Calculated properties

* low quartz (SiO2), Ir_Si, μ_tot(q = +2) = 1 μB, μ_tot(q = +1) = 0 μB: r2SCAN meta-GGA (remark: one charge would lose its carrier to a band; from an extrapolated curve; such values missed their lab check) structural relaxation energy of the q = +2 state from the atomic positions of the q = +1 state 0.92 eV, Huang–Rhys factor for lattice relaxation after the charge-state change +1 → +2, evaluated in charge state +2 32
* β-Si3N4, Hg_Si, μ_tot(q = -3) = 1 μB, μ_tot(q = -4) = 0 μB: r2SCAN meta-GGA (remark: it has rearranged away from the named sites; one charge is never the lowest (negative U); an unsure charge correction; such values missed their lab check) structural relaxation energy of the q = -3 state from the atomic positions of the q = -4 state 0.91 eV, Huang–Rhys factor for lattice relaxation after the charge-state change -4 → -3, evaluated in charge state -3 37, effective phonon frequency ħΩ for charge state -3 in the -3/-4 configuration coordinate diagram 20 meV, structural relaxation energy of the q = -4 state from the atomic positions of the q = -3 state 0.94 eV, Huang–Rhys factor for lattice relaxation after the charge-state change -3 → -4, evaluated in charge state -4 38, effective phonon frequency ħΩ for charge state -4 in the -3/-4 configuration coordinate diagram 20 meV
* o-HfO2 (Pca21, #29), H_i, total spin moment of 1 μB in the 0 charge state and 0 μB in the -1 charge state, with a metastable structure in the 0 charge state: HSE06 hybrid DFT (remark: one charge is never the lowest (negative U); such values missed their lab check) structural relaxation energy of the q = 0 state from the atomic positions of the q = -1 state 1.83 eV, Huang–Rhys factor for lattice relaxation after the charge-state change -1 → 0, evaluated in charge state 0 68, effective phonon frequency ħΩ for charge state 0 in the 0/-1 configuration coordinate diagram 24 meV, structural relaxation energy of the q = -1 state from the atomic positions of the q = 0 state 2.49 eV, Huang–Rhys factor for lattice relaxation after the charge-state change 0 → -1, evaluated in charge state -1 75, effective phonon frequency ħΩ for charge state -1 in the 0/-1 configuration coordinate diagram 31 meV
* wurtzite GaN, Si_N, μ_tot(q = +5) = 0 μB, μ_tot(q = +4) = 1 μB: HSE06 hybrid DFT (remark: it has rearranged away from the named sites; one charge is never the lowest (negative U); the same atoms are lower as another defect; an unsure charge correction; such values missed their lab check) structural relaxation energy of the q = +5 state from the atomic positions of the q = +4 state 0.72 eV, Huang–Rhys factor for lattice relaxation after the charge-state change +4 → +5, evaluated in charge state +5 34, effective phonon frequency ħΩ for charge state +5 in the +5/+4 configuration coordinate diagram 18 meV, structural relaxation energy of the q = +4 state from the atomic positions of the q = +5 state 1.07 eV, Huang–Rhys factor for lattice relaxation after the charge-state change +5 → +4, evaluated in charge state +4 48, effective phonon frequency ħΩ for charge state +4 in the +5/+4 configuration coordinate diagram 20 meV